First-principles data

According to HSE06 ΔSCF on r²SCAN geometries, a Zn atom (with a share of the trapped electrons; neighbours O at 1.98, 2.01 and 2.10 Å; nearest metal Ga at 2.50 Å; 1.64 Å from the defect) at an O vacancy with one H 2.2 Å away (charge -1; as H on metal; the missing O was bonded to 1 Ga and 2 Zn; the metals nearest to the vacant site are Zn at 1.6 Å, Ga at 1.7 Å, Zn at 1.7 Å, Zn at 2.7 Å and Zn at 3.3 Å) in InGaZnO4 in the amorphous phase (remark: not checked against measurements; a learned potential made the glass; it may ionize in a larger cell; metals trap two of the electrons, and in HSE06 such forms are almost never as stable as charge +1; without the cell's charged background, about 0.2 eV higher per unit of positive charge) has a Zn 2p XPS binding energy shift vs. the mean over Zn atoms in the defect-free film of 0.02 eV.